Calculated properties

compound; space group; case; theory; remark; result
Mg2HfGa5; P-1; neutral Hf vacancy, 32-atom cell, from the pure elements; PET-OMAD-S (machine-learned potential); -; E_form 1.82 eV
CoOsF₆; R3̄; -; r2SCAN meta-GGA; doubtful: the run may have ended in a false, metastable or unconverged electronic or spin state; enthalpy of formation -1.98 eV per atom
NiGaSi₂O₆; R3; -; DFT-LDA; doubtful: it includes the strain energy of another functional's geometry; enthalpy of formation -2.19 eV per atom
Li₄Sn₂SO₅; Cm; -; MACE-MPA-0+D3(BJ) (machine-learned potential); -; "polycrystalline shear wave velocity 2.502 km s⁻¹; elastic-constant Debye temperature TD 352.0 K"
Pt₃Ni₅Ge₃Si₅; Cm; Co_{Ni} center (next to 3 Ge, 3 Ni, 1 Pt and 3 Si), 1-in-10 replacement; HSE12; -; D(E) averaged from about 0.4 eV below to about 0.4 eV above EF 0.206 states/eV per atom
Ga₇P₄Sb₃; Cm; neutral V_{Sb} center (site 2 of 3), simulation box of 42 atoms; r2SCAN meta-GGA; doubtful: the moment doesn't fit the electron count, so bands are partly filled on this k-mesh; "cell spin magnetic moment 0.806 μB; maximum atom-resolved spin moment 0.091 μB"
Ti2VCN2; I4mm; B substituting for C, 1 in 5; DFT (PBEsol); -; ΔE_sub 0.89 eV
Sr₂Cu₃ZnSn₄; C222; In_{Sn} center (site 1 of 3), 1-in-12 replacement; vdW-DF3-opt1; -; D(E) averaged from about 0.4 eV below to about 0.4 eV above EF 0.363 states/eV per atom
FrMnSb; P4/nmm; neutral Sb vacancy, 24-atom cell, from the pure elements; r2SCAN meta-GGA; -; E_form 3.60 eV
HfNbV₂C₄; R3m; B_{C} center (site 8 of 8), B doping level: 4.17%; r2SCAN+D3(BJ); -; D(E) averaged from about 0.4 eV below to about 0.4 eV above EF 0.387 states/eV per atom
Sr₂Ni₄AlGe₃; P4̄m2; neutral Al_{Ni} center (site 2 of 3), supercell size: 30 atoms, reference: pure elements; mBEEF; doubtful: it includes the strain energy of another functional's geometry; E_form 0.12 eV
In₅Al₂As₇; I4̄m2; neutral In_{Al} center, simulation box of 28 atoms; HSE06 hybrid DFT; -; "theoretical largest energy gap near the Fermi level 0.918 eV; theoretical energy gap between occupied and unoccupied states 0.918 eV"
Ta₂MoWSi₂C₆; Cm; -; r2SCAN meta-GGA; -; "polycrystalline shear wave velocity 3.273 km s⁻¹; elastic-constant Debye temperature TD 471.7 K"
juangodoyite Na2CuC2O6; P21/c; Mg substituting for Na, 1 in 8; HSE06 hybrid DFT; -; "theoretical largest energy gap near the Fermi level 2.245 eV; theoretical energy gap between occupied and unoccupied states 0.112 eV; cell spin magnetic moment 3 μB; maximum atom-resolved spin moment 0.729 μB"
RhPdAs; P4/nmm; -; PET-OMat-S (machine-learned potential); -; enthalpy of formation -0.43 eV per atom
ZnO₂ (zinc peroxide); Pa3̄; (001) facet, 4.9 Å thin film; TM; -; ionisation energy 5.25 eV
Ba2NiGe; R3m; -; r2SCAN meta-GGA; -; "D(E) averaged from about 0.2 eV below to about 0.2 eV above EF 0.777 states/eV per atom; ⟨vF⟩ 2.638 10⁵ m/s"
FeCoPd2; I4/mmm; -; EAM (force field); -; "Voigt–Reuss–Hill shear modulus 58.07 GPa; Young's modulus (Voigt–Reuss–Hill average) 157.8 GPa; C11 238.0 GPa; C12 159.0 GPa; C13 168.1 GPa; C33 211.3 GPa"
Ba₅SbP₂; Fmmm; neutral V_{P} center, supercell size: 32 atoms, reference: pure elements; DFT (PBEsol); -; E_form 3.15 eV
Y₂IrNi; Amm2; (010) facet, 7.7 Å thin film; HSE12s; -; D(E) averaged from about 0.2 eV below to about 0.2 eV above EF 0.470 states/eV per atom
MgAuIn; -; thin film exposing the (110) face, roughly 9 Å in thickness, outermost Au sites occupied by Cu; DFT (PBEsol); -; "average nearest-neighbor distance 2.654 angstrom; vertical distance between the top and bottom atoms 6.628 angstrom; distance from a substituted site to the nearest host atom in the film 2.630 angstrom"
HfV₂MoO₆; R3; Ti_{V} center (site 1 of 2), 1-in-8 replacement; r2SCAN meta-GGA; doubtful; "lattice constant a 5.170 angstrom; c-axis length 14.53 angstrom; ΔV/V (per-atom volumes) 4.203 %"
Na₂AgSbBr₆; R3; Te_{Br} center (site 1 of 2), 1-in-24 replacement; r2SCAN meta-GGA; -; ΔE_sub 2.17 eV
YScAg₄; Cmmm; (100) facet, 7.6 Å thin film; rev-vdW-DF2; doubtful: it includes the strain energy of another functional's geometry; E_surf 1.19 J/m²
Ca₂AgZn₃Sn₄; C222; -; optPBE-vdW; -; D(E) averaged from about 0.4 eV below to about 0.4 eV above EF 0.250 states/eV per atom
Cs₄RbCuSb₂; R3̄m; (101̄0) facet, 9.1 Å thin film; DFT (PBEsol); -; E_vac − EF 1.58 eV
Rb₂PdSe₂; Immm; -; DFT-LDA; doubtful: it includes the strain energy of another functional's geometry; enthalpy of formation -0.97 eV per atom
Ba₄MgIn; P4/mmm; neutral V_{Ba} center (4-fold site), supercell size: 24 atoms, reference: pure elements; HSE06 hybrid DFT; doubtful: it includes the strain energy of another functional's geometry; E_form 1.53 eV
Mg₄Pd₃Au; R3̄m; (112̄0) facet, 6.7 Å thin film; HSE06 hybrid DFT; -; D(E) averaged from about 0.2 eV below to about 0.2 eV above EF 0.318 states/eV per atom
In₂Ga₅As₆Sb; Cm; -; DFT (PBEsol); -; theoretical energy gap between occupied and unoccupied states 0.000 eV
NiHfAs₂; Pnma; (001) facet, 13.0 Å thin film; DFT-LDA; -; E_vac − EF 5.03 eV
Ag₂NiO₂; R3̄m; N_{O} center, N doping level: 7.14%; WC; doubtful; "electron spin polarization in an energy window around EF 19.15 %; cell spin magnetic moment 1.849 μB"